First-principles data

- monoclinic Ga4 Nb1 O8 in C2/m, No. 12: r2SCAN C11 207 GPa, C12 139 GPa, C13 113 GPa, C22 319 GPa, C23 101 GPa, C33 323 GPa
- orthorhombic Al1 Ge2 Sc2 in Immm, No. 71: r2SCAN C44 41.8 GPa, C55 81.9 GPa, C66 54.9 GPa
- monoclinic Ca3 Ga2 N4 in C2/m, No. 12: r2SCAN C11 197 GPa, C12 49.7 GPa, C13 62.8 GPa, C22 216 GPa, C23 54.6 GPa, C33 238 GPa
- VPdAu2 in P21/m: r2SCAN C44 75.4 GPa, C55 41.3 GPa, C66 82.2 GPa, C15 -1.3 GPa, C25 -3.2 GPa, C35 0.7 GPa
- monoclinic Ge1 O2 in C2/c, No. 15: r2SCAN C46 19.9 GPa
- hexagonal In1 N2 S1 Ti4 in P-6m2, No. 187: r2SCAN C11 293 GPa, C12 76.2 GPa, C13 106 GPa, C33 305 GPa, C44 116 GPa
- hexagonal Cu4 Ga6 Y1 in P-6m2, No. 187: r2SCAN C11 131 GPa, C12 100 GPa, C13 74.7 GPa, C33 167 GPa, C44 39.4 GPa
- monoclinic Cr1 Mg2 O6 Ta1 in P2$_1$/m, No. 11: r2SCAN+U C46 2.3 GPa